Computed values

With DFT-r2SCAN, we obtain for TaCa5N5 (space group #57) a volume per atom of 16 A^3/atom. With DFT-PBEsol, we obtain for Co4FeHf (space group #216) a phonon-limited electrical resistivity at room temperature in the lowest-resistivity direction of 26.62 μΩ cm, an average transport spin polarization P (phonon scattering only) of 77 %, an unsigned mean current spin polarisation with phonon scattering alone of 77 % and a maximum spin polarization of the phonon-limited current over all directions of 77 %. With DFT-r2SCAN, we obtain for Tl4Er3 (space group #148) a volume per atom of 26 A^3/atom. Calculations on GaAuO2 (space group #194) with DFT-r2SCAN yield a theoretical density of 10.31 g/cm^3, an energy relative to competing phases of 3 meV/atom and an atomization energy per atom of 4.32 eV/atom. With DFT-r2SCAN, we obtain for ScGd3O6 (space group #206) a shear modulus of 63 GPa and a Young's modulus (Y) of 164 GPa. Calculations on ordered Mg0.125Cd0.875O (space group #156) with DFT-r2SCAN yield a lattice thermal conductivity along the a axis at room temperature from the Boltzmann transport equation with r2SCAN of 5.65 W m-1 K-1, a κ_lat,b (300 K, BTE, r2SCAN) of 5.65 W m-1 K-1, a c-axis lattice thermal conductivity at room temperature from the Boltzmann transport equation with r2SCAN of 7.75 W m-1 K-1, a Λ at κ_cum/κL = 0.5 (r2SCAN phonon BTE, 300 K) of 32.2 nm, an isotopically pure average lattice thermal conductivity at room temperature (r2SCAN, BTE) of 6.52 W m-1 K-1 and a 4-phonon to total scattering rate ratio for heat-carrying modes (phonon BTE, r2SCAN, 300 K) of 18.2 %. Calculations on TlSrCl3 (space group Cmcm) with DFT-HSE06 yield a calculated electronic band gap of 4.9 eV. With G0W0@r2SCAN, we obtain for gallium sesquitelluride (space group #44) (start: r²SCAN, carriers: electrons) a me* (G0W0, lightest direction) of 0.18 m_0, an electron effective mass m* from one-shot GW along the axis of largest mass of 0.83 m_0, an assured DOS mass md* for electrons from G₀W₀ of 0.34 m_0, an electron Fermi-surface complexity factor from one-shot GW of 3 and an assured electron Fermi-surface complexity factor Nv*K* at the G₀W₀ level of 1.7. With DFT-r2SCAN, we obtain for AlB2-type tantalum diboride an α_sol (flat surface) of 22 %, a visible light transmittance of a film 10 nm thick of 22.2 %, a −ε1/ε2 at 555 nm of 0.75, a reflectivity at 555 nm of 68 % and a polarization-dependent reflectance difference (555 nm) of 5 points. Calculations on GdTeBr (space group Pmmn) with DFT-r2SCAN yield a theoretical density of 5.44 g/cm^3, an energy relative to competing phases of 11 meV/atom and an atomization energy per atom of 4.39 eV/atom. Calculations on Ca2Cu2Si3 (space group Cmcm) with DFT-r2SCAN yield a volume per atom of 18 A^3/atom. Calculations on Ti3MgLa4O12 (space group #2) with DFT-r2SCAN yield a theoretical density of 6.17 g/cm^3, an energy relative to competing phases of -1 meV/atom, an atomization energy per atom of 6.82 eV/atom and a Fermi-level density of states of 0.15 per eV per atom. Calculations on Rh7Zr4Ge6 (space group #229) with isotropic Eliashberg theory in r2SCAN yield an isotropic Eliashberg Tc (r2SCAN, SOC-corrected where applicable) of 0.0 K. Calculations on Ca3Si2P4 (space group #14) with r2SCAN+rVV10 yield a formation energy per atom of -1.0 eV/atom. With DFT-r2SCAN, we obtain for orthorhombic perovskite scandium chromite (021) a γ_surf of 1.9 J m⁻². With DFT-r2SCAN, we obtain for S-Al2CuMg a net magnetization of 0.0 μB per atom.